Calculated properties

| Formula | System | Theory | Remark | Result |
|---|---|---|---|---|
| dissociation of adsorbed IrH(CO)₄ to adsorbed IrH(CO)₃ and CO on the Ir(111) surface with NH preadsorbed at a coverage of 5.8 nm⁻² | A = 1.03 nm² | optB88-vdW//rev-vdW-DF2 | the same calculation in rev-vdW-DF2 missed its lab check on clean surfaces' barriers; the layer rearranges into a higher form than its reference, and a lower one may exist; an adsorbed state may be short-lived; an earlier saddle may be higher | activation energy from the adsorbed reactant 0.11 eV |
| reaction Rh(CH2CHCHCH2)(Cp)* → Rh(CH2CHCHCH2)* + (Cp)* on Rh(211) precovered with 7.9 NH per nm² | A = 1.78 nm² | r2SCAN+rVV10//rev-vdW-DF2 | the same calculation in rev-vdW-DF2 missed its lab check on clean surfaces' barriers; the slab's lower magnetic state isn't used | activation energy from the adsorbed reactant 0.10 eV; apparent activation energy relative to the gas-phase reactant -1.09 eV |
| the reaction Mo(CH2CHCHCH2)2* → Mo(CH2CHCHCH2)* + CH2CHCHCH2* on Mo(110) | - | r2SCAN+rVV10//rev-vdW-DF2 | the same calculation in rev-vdW-DF2 missed its lab check; the barrier may be too low, as DFT didn't follow the whole path; the barrier may be far too high, as the path may not begin at the reactant's lowest pose | activation energy from the adsorbed reactant 0.76 eV |